{"compound": "Hg4TeSSe2", "space_group": "Pm, no. 6", "method": "DFT (PBEsol)", "average distance from the Hg site to its 4 nearest neighbors [Å]": 2.678}
{"compound": "Hg6STe5", "space_group": "Cm, no. 8", "method": "DFT (PBE)", "average distance from the Hg site to its 4 nearest neighbors [Å]": 2.841}
{"compound": "MgHgZn2O4", "space_group": "Cm, no. 8", "method": "DFT (PBEsol)", "average distance from the Hg site to its 4 nearest neighbors [Å]": 2.229}
{"compound": "ordered HgS0.8Se0.2", "space_group": "Cm, no. 8", "method": "DFT (PBEsol)", "average distance from the Hg site to its 4 nearest neighbors [Å]": 2.572}